Formula; System; Theory; Remark; Relative energy (on-surface fluorine taken as zero) [eV]
subsurface interstitial F under the Al-terminated NiAl(100) surface; 1.5 F atoms/nm², most stable site up to 2.15 Å deep; RPBE on rescaled rev-vdW-DF2 geometries; the same calculation in rev-vdW-DF2 missed its lab check on pure metals; 4.14